Calculated properties

With ωB97M-V//ωB97X-D3(BJ), we obtain for gaseous Co(EtCp)H⁺ (rearranged, cation of: (ethylcyclopentadienyl)hydridocobalt) a multiplicity of the most stable spin state of 3.